Computed values

| Crystal | Symmetry | Case | Theory | Remark | Result |
|---|---|---|---|---|---|
| Fe2Pt5Ni3 | C2/m | +1% uniaxial strain along [010] | MACE-MPA-0 (machine-learned potential) | - | energy relative to the unstrained cell 0.536 meV/atom; uniaxial stress, positive in tension 1.260 GPa |
| La3Y2LuO9 | P3m1 | -0.75% biaxial strain parallel to (10-10) | r²SCAN | - | energy relative to the unstrained cell 0.527 meV/atom; mean in-plane stress, positive in tension -0.719 GPa |
| TiV2Ta3Ge3 | Amm2 | +6.75% shear deformation between [001] and [100] | PET-OMat-S (machine-learned potential) | - | energy relative to the unstrained cell 23.94 meV/atom; shear stress 7.285 GPa |
| Ba3SrNb2O9 | P63/mmc | +3% biaxial strain in the (0001) plane, other dimensions held | SevenNet-l3i5 (machine-learned potential) | - | energy relative to the unstrained cell 18.18 meV/atom; mean in-plane stress, positive in tension 5.298 GPa |
| Hg3Be5S7Se | P3m1 | +2.4% biaxial strain parallel to (10-10) | GGA-PBEsol | - | energy relative to the unstrained cell 9.663 meV/atom; mean in-plane stress, positive in tension 3.521 GPa |
| Cd3ZnSSe3 | P3m1 | [1-100] axis strained uniaxially by -0.75% | GGA-PBEsol | - | energy relative to the unstrained cell 0.258 meV/atom; uniaxial stress, positive in tension -0.330 GPa |
| Ba6Se4S | C2/m | +2% biaxial strain parallel to (100) | GGA-PBEsol | - | energy relative to the unstrained cell 4.403 meV/atom; mean in-plane stress, positive in tension 0.992 GPa |
| BaSrHfS4 | Cmmm | -0.5% biaxial strain parallel to (001) | GGA-PBEsol | - | energy relative to the unstrained cell 0.437 meV/atom; mean in-plane stress, positive in tension -0.546 GPa |
| Sc3GaAl4N8 | Cm | +1% biaxial strain parallel to (010) | MACE-MPA-0+D3(BJ) (machine-learned potential) | - | energy relative to the unstrained cell 1.978 meV/atom; mean in-plane stress, positive in tension 2.667 GPa |
| Ag3Al5 | Cm | +1% biaxial strain in the (001) plane | EAM (force field) | - | energy relative to the unstrained cell 1.392 meV/atom; mean in-plane stress, positive in tension 1.277 GPa |
| silicon dioxide (SiO2) | P6_222 | [0001] axis strained uniaxially by -1.2% | MACE-MPA-0 (machine-learned potential) | - | energy relative to the unstrained cell 0.649 meV/atom; uniaxial stress, positive in tension -1.210 GPa |
| YCrFeCoC | Pmmm | -3% biaxial strain in the (001) plane | PET-OMat-S (machine-learned potential) | - | energy relative to the unstrained cell 21.97 meV/atom; mean in-plane stress, positive in tension -10.21 GPa |
| Cs2Rb2HgSb2 | R-3m | +2% biaxial strain parallel to (0001) | PET-MAD-S 1.6 (machine-learned potential) | - | energy relative to the unstrained cell 2.664 meV/atom; mean in-plane stress, positive in tension 0.391 GPa |
| Ag2HgGeSe4 | Pmn2_1 | under biaxial strain of +2% in the (001) plane, other dimensions fixed | N12 | - | energy relative to the unstrained cell 5.941 meV/atom; mean in-plane stress, positive in tension 1.877 GPa |
| Rb2CoF4 | I4/mmm | [110] axis strained uniaxially by +2% | PET-OMat-S (machine-learned potential) | - | energy relative to the unstrained cell 1.252 meV/atom; uniaxial stress, positive in tension 1.107 GPa |
| nickel cobalt sulphide (NiCo2S4) | Fd-3m | under biaxial strain of -3% in the (001) plane, other dimensions fixed | PET-MAD-S 1.6 (machine-learned potential) | - | energy relative to the unstrained cell 26.39 meV/atom; mean in-plane stress, positive in tension -10.60 GPa |
| BaSrCo4P8 | P4/mmm | +1% biaxial strain parallel to (001) | DFT-LDA | doubtful | energy relative to the unstrained cell 2.330 meV/atom |
| NiCu3Ru5 | Imm2 | -0.5% biaxial strain in the (001) plane | MACE-MPA-0 (machine-learned potential) | - | energy relative to the unstrained cell 0.833 meV/atom; mean in-plane stress, positive in tension -2.100 GPa |
| Na4UO5 | I4/m | [001] axis strained uniaxially by +2.25% | r²SCAN | - | energy relative to the unstrained cell 2.917 meV/atom; uniaxial stress, positive in tension 3.159 GPa |
| 15R-ZnS | R3m | +1.5% biaxial strain in the (0001) plane | Stillinger-Weber (force field) | - | energy relative to the unstrained cell 2.551 meV/atom; mean in-plane stress, positive in tension 1.376 GPa |
| Ti2SnN | P63/mmc | +2% biaxial strain in the (0001) plane, other dimensions held | PET-MAD-S 1.6 (machine-learned potential) | - | energy relative to the unstrained cell 9.822 meV/atom; mean in-plane stress, positive in tension 5.232 GPa |
| B6PBi3Sb2 | P3m1 | [1-100] axis strained uniaxially by +2.4% | GGA-PBEsol | - | energy relative to the unstrained cell 5.486 meV/atom; uniaxial stress, positive in tension 4.157 GPa |
| Ga2InPAs2 | P3m1 | +1.5% biaxial strain parallel to (0001) | GFN1-xTB (tight binding) | - | energy relative to the unstrained cell 3.867 meV/atom; mean in-plane stress, positive in tension 1.672 GPa |
| Y3PdIn5 | P-62m | +1.5% uniaxial strain along [1-100] | PET-MAD-S 1.6 (machine-learned potential) | - | energy relative to the unstrained cell 1.536 meV/atom; uniaxial stress, positive in tension 1.422 GPa |
| open-framework elemental silicon (Si24) | - | +3.38% shear deformation between [010] and [100] | SCC-DFTB (tight binding) | - | energy relative to the unstrained cell 4.030 meV/atom; shear stress 1.736 GPa |
| WAu3 | Pmmn | +1.5% strain along [010], no Poisson relaxation | EAM (force field) | - | energy relative to the unstrained cell 2.363 meV/atom; uniaxial stress, positive in tension 2.806 GPa |
| Sc4Ni6SiGe | P-3m1 | -0.8% uniaxial strain along [11-20] | MACE-MPA-0 (machine-learned potential) | - | energy relative to the unstrained cell 0.523 meV/atom; uniaxial stress, positive in tension -1.497 GPa |
| PtSSe | P3m1 | -3% biaxial strain parallel to (0001) | rev-vdW-DF2 | - | energy relative to the unstrained cell 18.81 meV/atom; mean in-plane stress, positive in tension -5.079 GPa |
| CrVZrN3 | P3m1 | -0.75% biaxial strain parallel to (0001) | GGA-PBEsol | - | energy relative to the unstrained cell 1.661 meV/atom; mean in-plane stress, positive in tension -3.657 GPa |
| Hg4ZnSeTe4 | R3m | [0001] axis strained uniaxially by -0.5% | Stillinger-Weber (force field) | - | energy relative to the unstrained cell 0.123 meV/atom; uniaxial stress, positive in tension -0.251 GPa |
| triuranium silicide (U3Si) | I4/mcm | +2.4% biaxial strain parallel to (100) | PET-OMat-S (machine-learned potential) | - | energy relative to the unstrained cell 18.28 meV/atom; mean in-plane stress, positive in tension 6.098 GPa |
| ScTe2 | Immm | [010] axis strained uniaxially by +1.5% | GGA-PBEsol | doubtful | energy relative to the unstrained cell 2.199 meV/atom |